Computed values

compound, space group, system, method, result
IrCoF6, #148, 3 GPa, HSE06, V/N 12 Å3/atom
Pd4Eu2AsP3, #38, -, HSE06, V/N 18 Å3/atom
RhNbBaAs2, #119, -, r2SCAN, formation enthalpy -0.9 eV/atom
Ag2Lu2Sr3O5Se2, #139, -, r2SCAN+D3(BJ), formation enthalpy -2.6 eV/atom